Simulation summary

ZnGeSe3, 2D sheet by DFT-PBEsol (remark: doubtful) → work function 6.13 eV